DFT results

With HSE06 on r2SCAN geometries, we obtain for an O atom (bonded to 2 Ga and 1 Zn at 1.87 to 2.00 Å) in amorphous InGaZnO₄ quenched at 270 K/ps (pristine, quenched model 3) (remark: such values missed their lab check; a learned potential made the glass) a ¹⁷O NMR quadrupolar coupling parameter C_Q of 5.67 MHz.